According to DFT (r2SCAN), K3In3RuO8 (R-3m) has a depth of the opposite-spin VBM below the overall VBM of 0.65 eV and a spin splitting between the conduction band edges of 1.11 eV.
At the r²SCAN+rVV10 level, Br6GaPaRb (P-31c) shows a depth of the opposite-spin VBM below the overall VBM of 1.44 eV and a spin splitting between the conduction band edges of 0.40 eV.
According to r²SCAN+U, CrMgO3 (Pnma) has a depth of the opposite-spin VBM below the overall VBM of 0.95 eV and a spin splitting between the conduction band edges of 1.43 eV.
According to r²SCAN+rVV10, Pa2Rb2S5 (Cmce) has a depth of the opposite-spin VBM below the overall VBM of 1.70 eV and a spin splitting between the conduction band edges of 0.04 eV.
At the r²SCAN+U level, CrKO7V2 (P2/c) shows a depth of the opposite-spin VBM below the overall VBM of 1.10 eV and a spin splitting between the conduction band edges of 0.03 eV.
According to r²SCAN+U, FeO6RaTe (P312) has a depth of the opposite-spin VBM below the overall VBM of 0.88 eV and a spin splitting between the conduction band edges of 1.32 eV.
At the r²SCAN+U+rVV10 level, Cl8Cs3K3Mn (R-3m) shows a depth of the opposite-spin VBM below the overall VBM of 0.91 eV and a spin splitting between the conduction band edges of 0.20 eV.
At the r²SCAN+U+rVV10 level, I6TaV (P-31m) shows a depth of the opposite-spin VBM below the overall VBM of 0.85 eV and a spin splitting between the conduction band edges of 0.27 eV.
According to r²SCAN+rVV10, C16H12CuN4O4 (C2/c) has a depth of the opposite-spin VBM below the overall VBM of 0.44 eV and a spin splitting between the conduction band edges of 1.24 eV.
At the r²SCAN+rVV10 level, C26H34N8NiO6S2 (P-1) shows a depth of the opposite-spin VBM below the overall VBM of 0.34 eV and a spin splitting between the conduction band edges of 0.01 eV.
According to r²SCAN+U, BaF5Mo (P2_12_12_1) has a depth of the opposite-spin VBM below the overall VBM of 3.02 eV and a spin splitting between the conduction band edges of 0.04 eV.
According to r²SCAN+U, BaFeO6Po (C2) has a depth of the opposite-spin VBM below the overall VBM of 0.79 eV and a spin splitting between the conduction band edges of 0.21 eV.
According to r²SCAN+U+rVV10, Br6Cs2MnPd (Fm-3m) has a depth of the opposite-spin VBM below the overall VBM of 0.33 eV and a spin splitting between the conduction band edges of 3.23 eV.
At the r²SCAN+rVV10 level, AgNp3Rb2S8 (P1) shows a depth of the opposite-spin VBM below the overall VBM of 0.24 eV and a spin splitting between the conduction band edges of 1.03 eV.
At the DFT (r2SCAN) level, AmF6Na3 (P2_1/c) shows a depth of the opposite-spin VBM below the overall VBM of 3.90 eV and a spin splitting between the conduction band edges of 2.20 eV.
According to r²SCAN+U, F24Fe2MnPb8 (P2_1/c) has a depth of the opposite-spin VBM below the overall VBM of 1.65 eV and a spin splitting between the conduction band edges of 1.83 eV.